DFT results

formula & space group & case & method & remark & calculated VBM–CBM gap [eV] \\
\hline
YbIn$_{2}$O$_{4}$ & R-3m & - & HSE06 & 4f levels left out & 1.9 \\
RbNiBr3 & P63/mmc & (10-10) surface, 18.8 Å film & HSE06 & not the ground state & 3.4 \\
ZrTi3Te8 & R-3m & - & rVV10 & - & 0.0 \\
Ga6As5N & P31m & - & r2SCAN & doubtful: the gap is so narrow that the bands may be crossed or inverted & 0.1 \\